Formula, Case, Method, Remark, Result
bare Mo(110), "reaction Si(OH)(OtBu)3 → Si(OtBu)3* + OH* (Si(OH)(OtBu)3 = tris(tert-butoxy)(hydroxy)silane) at a full inhibitor layer of aniline (bound by aniline → C6H6N* + ½ H2; 2.6 per nm²), less one molecule per cell,, 1.54 nm² cell, gas at 10 Pa", transition-state theory on r2SCAN+rVV10, "not checked against measurements; from a constrained structure, not a true saddle; the product can fall back, so it assumes a further step that takes 1 s; with estimated vibrations", "log10 of the net turnover frequency in s⁻¹ at 150 °C, neglecting competing reactions -7.1; log10 of the net turnover frequency in s⁻¹ at 250 °C, neglecting competing reactions -6.9; log10 of the net turnover frequency in s⁻¹ at 350 °C, neglecting competing reactions -8.4"
clean TiN(100) surface, "reaction ZrCp(NMe2)3 → Zr(C5H5)(NMe2)2* + NMe2* (ZrCp(NMe2)3 = (cyclopentadienyl)tris(dimethylamido)zirconium) at a full inhibitor layer of aniline (bound by aniline → C6H6N* + ½ H2; 4.5 per nm²), less one molecule per cell,, 1.78 nm² supercell", r2SCAN+rVV10, -, "dTS(Zr–N), reacting atoms 2.97 Å; dTS(N–Ti), reacting atoms 2.42 Å"
(0001)-oriented Ru with a (2×2) superstructure of hcp-bound O (one O per four surface Ru atoms), "reaction MoO2Cl2 → MoO2Cl* + Cl* at a full inhibitor layer of (dimethylamino)trimethylsilane (bound by SiMe3(NMe2) → SiC3H9* + C2H6N*; 1.1 per nm²), less one molecule per cell,, 1.76 nm² supercell", optB88-vdW//r2SCAN+rVV10, not checked against measurements, ΔEr for forming the adsorbed products from the non-interacting reactants -2.91 eV
amorphous SiO2 with 4.1 OH per nm², "reaction O-[C10H23Si]* + MoO2Cl2 → O-MoOCl2(O[C10H23Si])* at a full inhibitor layer of (dimethylamino)dimethyl(octyl)silane (bound by SiMe2(nOct)(NMe2) + H* → SiC10H23* + C2H7N; 2.8 per nm²), less one molecule per cell,, 1.45 nm² cell, gas at 10 Pa", transition-state theory on ωB97M-V//r2SCAN+rVV10, not checked against measurements; one patch of a glass that a learned potential made; the reference layer relaxed to a lower form; the slab has a lower form; with estimated vibrations, "log k (base 10, k in s⁻¹) for the surface reaction from the adsorbed state at 400 °C -0.4"
"bare cubic TaN(100), distorted", "reaction HfCp2Cl2 → Hf(C5H5)Cl2* + C5H5* (HfCp2Cl2 = dichlorobis(cyclopentadienyl)hafnium), 1.54 nm² cell, gas at 10 Pa", transition-state theory on optB88-vdW//r2SCAN+rVV10, r2SCAN+rVV10 missed its lab check on sticking probabilities; a higher saddle may lie on the way; a structure isn't fully relaxed; its electronic state is in doubt; the ideal slab's distortion is peculiar to this cell; the saddle covers only part of the step; with estimated vibrations, "log k (base 10, k in s⁻¹) for the surface reaction from the adsorbed state at 250 °C 9.3"
amorphous HfO2 with 6.7×10¹⁴ OH/cm², "H2O adsorbed on a full inhibitor layer of 2,2,6,6-tetramethyl-3,5-heptanedione (enol) (bound by Hthd + OH* → C11H19O2* + H2O; 1.7 per nm²), cell footprint 1.19 nm², gas pressure set to 10 Pa", transition-state theory on ωB97M-V//r2SCAN+rVV10, r2SCAN+rVV10 missed its lab check on layers' densities and losses; one patch of a glass that a learned potential made, "log10 of the equilibrium fractional coverage by the intact molecule at 250 °C, ignoring reactions -1.9"
amorphous Al2O3 with 7.2×10¹⁴ OH/cm², "reaction O-H* + SiMe3(NMe2) → O-SiMe3* + HNMe2 (SiMe3(NMe2) = (dimethylamino)trimethylsilane), 1.11 nm² supercell", HSE06-D3(BJ)//r2SCAN+rVV10, not checked against measurements; one patch of a glass that a learned potential made; the slab has a lower form, ΔEr for forming the adsorbed products from the non-interacting reactants -1.98 eV; reaction energy for desorption of the gaseous product 0.86 eV
bare RuO2(110), "HfCl4 adsorbed, 1.18 nm² cell", optB88-vdW//r2SCAN+rVV10, not checked against measurements; its electronic state is in doubt; r2SCAN+rVV10's magnetism here may be an artefact, "adsorption energy of the intact molecule, negative when bound -3.25 eV"
"native cobalt oxide, modelled as wurtzite CoO(0001) with 5.7 bridging OH/nm²", "full inhibitor layer of bis(dimethylamino)dimethylsilane (bound by SiMe2(NMe2)2 + H* → SiC4H12N* + C2H7N), inhibitor coverage 2.8 nm⁻² (molecules), 1.40 nm² cell", HSE06-D3(BJ)//r2SCAN+rVV10, r2SCAN+rVV10 missed its lab check on layers' densities and losses; this form may be reached only by further steps, mean ΔE_rxn per molecule -1.19 eV
amorphous InGaZnO4 with 6.9 OH per nm², "tricarbonyl(trimethylenemethane)ruthenium adsorbed on a full inhibitor layer of aniline (bound by aniline + OH* → C6H6N* + H2O; 4.3 per nm²), less one molecule per cell,, 1.16 nm² cell", rev-vdW-DF2//r2SCAN+rVV10, not checked against measurements; one patch of a glass that a learned potential made; the slab has a lower form, "adsorption energy of the intact molecule, negative when bound -0.57 eV"
hydrogen-terminated 4H-SiC(0001) surface with one H bonded to each topmost Si, "reaction Si-H* + MoF6 → Si-F* + MoHF5, 0.98 nm² supercell", r2SCAN+rVV10, on the hexagonally stacked one of this polytype's two terraces, newly formed Si-F bond length in the product 1.60 Å
bare W(110), "reaction Ru(acac)3 → C15H20O6Ru* + H* (by C-H scission; Ru(acac)3 = tris(acetylacetonato)ruthenium), 1.48 nm² cell", rev-vdW-DF2//r2SCAN+rVV10, r2SCAN+rVV10 missed its lab check on barriers; a lower path may exist; crowded by its periodic images; the adsorbed molecule has a nearly broken bond, transition-state energy relative to the adsorbed state 1.90 eV